Calculated properties

When the reaction Si-CH3 + NH3 → Si-NH2 + CH4 of one molecule with one Si-CH3 bond in porous OSG low-k dielectric (SiCOH) with Si:CH3 = 3:2 (represented by Si27C18O45H54) (a single typical 1.84 Å bond between the attacked Si (bound to 3 O, 1 C) and the leaving C (bound to 3 H, 1 Si, angles to the bond 111°, 111°, 112°)) is calculated with PBE0-D3(BJ) on r2SCAN+rVV10 geometries (remark: barely checked against measurements; the glass is a bond-switching model; probably about 0.2 eV too low, to judge by coupled cluster on molecules), the transition-state energy (relative to the free gas and the empty glass) is 2.31 eV and the activation barrier (from the molecule's lowest state beside the bond) is 2.58 eV. When SnH4 on hydroxylated α-cristobalite SiO2(101) with 4.9 Q3 silanols per nm² (molecular adsorption, coverage 0.61 nm⁻²) is calculated with rev-vdW-DF2//r2SCAN+rVV10 (remark: the same calculation in r2SCAN+rVV10 missed its lab check), the adsorption energy (negative if bound) is -0.22 eV. We ran HSE06 on r2SCAN geometries on interstitial W at the 90° Shockley partial in Si (Fd-3m) (Burgers vector 1/6⟨112⟩, line along ⟨110⟩, glide plane (111), core structure: glide set, with the double-period reconstruction, one defect per 15.4 Å of line) (remark: the same calculation in r2SCAN missed its lab check) and found that its binding energy to the dislocation (positive if they attract, charge 0) is 0.50 eV and its binding energy to the dislocation (positive if they attract, charge +1) is 0.46 eV. When C on Si's site in β-Si3N4 (P63/m) (in its lowest form at each charge) is calculated with HSE (remark: not checked against measurements), the transition level above valence band (+1/0) is 0.41 eV, the pressure coefficient of the transition level's height above the valence band (+1/0) is -41 meV/GPa and the pressure coefficient of the transition level's depth below the conduction band (+1/0) is 55 meV/GPa. When Al(N(CH3)3) adsorbed on Al-terminated Al3Ta(110) is calculated with RPBE//rev-vdW-DF2 (remark: the same calculation in rev-vdW-DF2 missed its lab check), the formation energy (against Al(s), CH4(g), NH3(g) and H2(g)) is 3.36 eV. We ran CCSD(T)//ωB97X-D3(BJ) on I atom elimination from FeI(CO)2 upon gas-phase electron capture to leave the Fe(CO)2⁻ anion (remark: not checked against measurements; a ground state's spin is unsure) and found that its thermochemical threshold energy at 0 K is 1.96 eV. We ran B3LYP-D4/C-PCM on the second intermediate in the aqueous cleavage of the Si-O bond of Si(OH)2-O in the ring Si(OH)2O(SiH2O) (a cluster model of strained SiO2) by H3PO4 (3 further explicit waters, etchant at 1 mol/L, associative path; at this point: adduct) and found that its Si-O distance (bond to the leaving group) is 1.688 Å. We ran ωB97M-V//ωB97X-D3(BJ) (ωB97X-V for some structures) on the reactant complex of the gas-phase oxidative addition MoCp(CO)(NO) + H2O → MoHCp(OH)(CO)(NO) (singlet state) (remark: not checked against measurements) and found that its enthalpy at 298 K relative to the separated reactants is -94.6 kJ/mol.